Computed values

At the transition-state theory on ωB97M-V//r2SCAN+rVV10 level, the reaction O-H* + MoO2Cl2 → O-MoO2Cl* + HCl at a full inhibitor layer of aniline (bound by aniline + NH2* → C6H6N* + NH3; 3.8 per nm²), less one molecule per cell, on aminated (001) facet of monoclinic HfO2 with bridge sites occupied by NH2 at 3.8 groups/nm² and OH at 3.8 groups/nm² (supercell area 1.06 nm², p_gas = 10 Pa) (remark: not checked against measurements; from a constrained structure, not a true saddle; the slab has a lower form; the true top may be higher; with estimated vibrations) shows a log10 of the net rate per site in s⁻¹, ignoring competing reactions (250 °C) of -1.6, a log10 of the net rate per site in s⁻¹, ignoring competing reactions (400 °C) of 0.3 and a log10 of the net rate per site in s⁻¹, ignoring competing reactions (550 °C) of 0.1. According to transition-state theory on HSE06-D3(BJ)//r2SCAN+rVV10, the reaction OMe* + RuO4 → RuO4(OMe)* (bound by one of its O in the place of that OMe) on α-cristobalite SiO2(101) with a surface OCH3 density of 4.9 nm⁻² (supercell area 1.63 nm², p_gas = 10 Pa) (remark: r2SCAN+rVV10 missed its lab check on sticking probabilities; the product can fall back, so it assumes a further step that takes 1 s; with estimated vibrations) has a log10 of the net rate per site in s⁻¹, ignoring competing reactions (150 °C) of -23.8, a log10 of the net rate per site in s⁻¹, ignoring competing reactions (250 °C) of -21.9, a log10 of the net rate per site in s⁻¹, ignoring competing reactions (350 °C) of -20.5 and a log10 of the net rate per site in s⁻¹, ignoring competing reactions (450 °C) of -19.5.